{"formula": "free-standing rock-salt (Fm-3m) ZnO(110) slab with 7 cation layers", "case": "clean surface", "xc": "LDA on r²SCAN+rVV10 geometries", "remark": "not checked against measurements", "energy of the crystal that it was cut from relative to the bulk wurtzite (P63mc) phase [meV per cation]": 216.6}
{"formula": "free-standing (100) film of 2 cation layers cut from body-centred tetragonal (P42/mnm) AlN", "case": "bare slab, Miller indices for a 5.3 × 5.3 × 3.1 Å cell", "xc": "PBEsol on r²SCAN+rVV10 geometries", "remark": "not checked against measurements", "energy of the crystal that it was cut from relative to the bulk wurtzite (P63mc) phase [meV per cation]": 76.8}